Computed values

## MgZnO2 (I-42d), +1.5% (001) biaxial strain, out-of-plane dimension fixed
LAK results
electron band mass: 0.31 mₑ

## W3MoS8 (Imm2), -1% biaxial strain in the (010) plane
DFT-LDA results
remark: doubtful
electron band mass: 0.55 mₑ

## InAl4As4Sb (R3m), +1% biaxial strain in the (0001) plane, other dimensions held
HSE results
electron band mass: 0.10 mₑ

## alpha-nitrogen (Pa-3), applied [001]–[110] shear of +2.25%
HSE06+D3(BJ) results
electron band mass: 1.52 mₑ

## α-rhombohedral boron
HSE03 results
remark: doubtful
electron band mass: 1.23 mₑ
observed: B (β-rhombohedral, R-3m): electron mass 4.5 m_e

## C2CdN2Se2 (P21/c)
HSE06+D3(BJ) results
electron band mass: 0.88 mₑ

## CaSe2 (Pna21)
HSE results
electron band mass: 0.52 mₑ

## AgAlSiTe4 (I-4), ε_[001] = +0.8%, uniaxial
HSE results
electron band mass: 0.47 mₑ

## GeSSe (Ima2), constrained to the SiSSe lattice
PBEsol+D3 results
electron band mass: 0.40 mₑ

## 1T-HfS2 (P-3m1)
r2SCAN+D3(BJ) results
electron band mass: 0.61 mₑ

## Li2ScAlO4 (R-3m)
LDA+U results
electron band mass: 0.55 mₑ

## skippenite (Bi2Se2Te) (R-3m), ε_[0001] = +3.6%, uniaxial
rev-vdW-DF2 results
electron band mass: 0.12 mₑ

## silica (SiO2) (P6322)
optB86b-vdW results
electron band mass: 0.56 mₑ
observed: SiO2 (amorphous): electron mass 0.5 m_e (film, tunnelling effective mass, thermally grown thin oxide, Fowler-Nordheim tunnelling)

## 15R-silicon carbide (R3m)
OFR2 results
electron band mass: 0.35 mₑ
observed: electron mass 1 m_e (15R)

## Al2TeO6 (P-31m), -3% (11-20) biaxial strain
r²SCAN results
electron band mass: 0.39 mₑ

## yttrium disilicate (Y2Si2O7) (Fd-3m), ε_[110] = -0.5%, uniaxial
GGA-PBEsol results
remark: doubtful
electron band mass: 1.22 mₑ

## LaAlAs2O6 (R-3)
GGA-PBEsol results
electron band mass: 2.90 mₑ

## C8H5ClN4 (P-1), +1% biaxial strain in the (001) plane, other dimensions held
rVV10 results
electron band mass: 2.13 mₑ

## hafnium silicate (HfSiO4) (Cmmm), +2.4% (010) biaxial strain
mBJ results
electron band mass: 0.55 mₑ

## orthorhombic inverse perovskite Sr3SiO, applied [010]–[001] shear of +6.75%
r²SCAN results
electron band mass: 0.19 mₑ

## spinel Sc2CdS4
r²SCAN results
electron band mass: 0.30 mₑ

## C14H12Cl6Si2 (P-1), +1.5% (001) biaxial strain
rVV10 results
remark: doubtful: two programs disagree under rVV10
electron band mass: 2.03 mₑ

## BaRhO6I (P312), under 10 GPa
TASK results
electron band mass: 1.37 mₑ

## alpha-vanadium pentoxide
rVV10 results
electron band mass: 2.73 mₑ

## FeN3O3Br (P63mc), at 3 GPa
DFT-LDA results
remark: doubtful
electron band mass: 3.72 mₑ

## CaBiSbB2O7 (R3)
HSE results
electron band mass: 0.57 mₑ

## ScInO3 (Pmn21), constrained to the YScO3 lattice
r²SCAN results
electron band mass: 0.35 mₑ

## Al2NbVO8 (Pmma), +1.2% (001) biaxial strain
GGA-PBEsol results
remark: doubtful
electron band mass: 3.88 mₑ

## C6H4S4 (P21/c), under 4.5 GPa
HISS results
electron band mass: 0.98 mₑ

## Cs3TaSe3Te (Cmc21)
DFT-LDA results
electron band mass: 0.91 mₑ

## C10H8Br2Cl2N2Pd (P-1), under 1 GPa
r2SCAN+D3(BJ)-ATM results
remark: doubtful
electron band mass: 7.00 mₑ

## double perovskite Ba2MgMoO6
HSE results
electron band mass: 1.05 mₑ